Calculated properties

* 4H-SiC, complex of Sc replacing Si and As replacing Si, global-minimum configuration found for each charge state: HSE06 hybrid DFT (remark: not checked against measurements) relaxation volume (charge +1, Fermi level at the valence band top) 10.9 Å³, relaxation volume (charge +1, Fermi level at the conduction band bottom) 11.3 Å³, slope of the formation energy with tensile biaxial strain in the (001) plane (charge +1, Fermi level at the valence band top) -368 meV/%, slope of the formation energy with tensile strain under uniaxial stress along [100] (charge +1, Fermi level at the valence band top, minimum over orientations) -149 meV/%, slope of the formation energy with tensile strain under uniaxial stress along [100] (charge +1, Fermi level at the valence band top, maximum over orientations) -144 meV/%